First-principles data

Formula & System & Method & Remark & Initial-state Ti 2p binding-energy shift from the perfect crystal (mean over 4 atoms 3.0 Å from the defect's centre) [eV] & Initial-state Ti 2p binding-energy shift from the perfect crystal (mean over 4 atoms 3.7 Å from the defect's centre) [eV] \\
\hline
anatase (TiO2) & titanium-site zinc (Zn_Ti), net charge -2 e & DFT (r2SCAN) & such values missed their lab check, which had only other elements & -0.36 & -0.34 \\